Calculated properties

Crystal  Symmetry  Case  Method  Shortest C-Ir distance [Å]
Ir  Fm-3m, no. 225  substitutional-interstitial Cu-C pair (Cu on the Ir site), separated by 4.33 Å, 1 host atom adjacent to both, 6 Ir around C, 108-site supercell  DFT (r2SCAN)  2.03